At the optB88-vdW level, Cu2MgI4 [Cmmm] (remark: doubtful: it includes the strain energy of another functional's geometry) shows a formation energy of -0.73 eV per atom.
According to PET-OMat-S (machine-learned potential), PdCu4In3 [P3m1] has a formation energy of 0.16 eV per atom.
According to AM05, Ni5Ag3 [Pmm2] (remark: doubtful: it includes the strain energy of another functional's geometry) has a formation energy of 0.30 eV per atom.
According to r²SCAN, HfMn2AsP [P4/mmm] has a formation energy of -0.40 eV per atom.
At the mBEEF level, SrAsP [Pna21] (remark: doubtful: it includes the strain energy of another functional's geometry) shows a formation energy of -0.77 eV per atom.
At the SevenNet-l3i5 (machine-learned potential) level, C18H10F2N2Se4 [P-1] (remark: doubtful: it includes the strain energy of another functional's geometry) shows a formation energy of -0.09 eV per atom.
At the GGA-PBEsol level, Mg4Rh8Al3Si [Pm-3m] shows a formation energy of -0.82 eV per atom.
At the PBE+U level, Cs2Fe3SnF12 [R-3m] shows a formation energy of -2.81 eV per atom.